Calculated properties

1. c-boron nitride, H_i-H_i complex: HSE (2+/0) transition level above the valence band 1.94 eV, (2+/0) transition level below the conduction band 3.85 eV
2. Ca0.5Sr0.5SiO3 [P-1], random alloy: r²SCAN mean atomic volume 13.3 Å3/atom